Computed values

Formula & Case & Functional & Remark & Pairing energy (energy released on pairing) for $\mathrm{N_{O}}^{-}$ + $\mathrm{Na_{i}}^{-}$ → ($\mathrm{N_{O}}$-$\mathrm{Na_{i}}$)$^{2-}$ [eV] \\
\hline
alpha-quartz SiO$_2$ & complex formed by substitutional nitrogen on the oxygen site and sodium at an interstitial site & PBE0 & the host may rearrange around N_O–Na_i(-2); some electrons of N_O–Na_i(-2) may be the host's own; the host may rearrange around Na_i(-1) & -0.09 \\